hydroxylated m-ZrO2(-111) surface (4.5 bridging OH/nm²), tricarbonyl(trimethylenemethane)ruthenium adsorbed on a full inhibitor layer of acetic acid (bound by AcOH + OH* → C2H3O2* + H2O; 4.5 per nm²), slab cell with a surface area of 1.33 nm² by r2SCAN+rVV10 → shortest oxygen–zirconium distance, from the molecule to the surface 2.60 Å, height of the precursor Ru atom above the topmost heavy atom of the undisturbed layer 1.4 Å, total Bader charge of the adsorbed molecule -0.01 e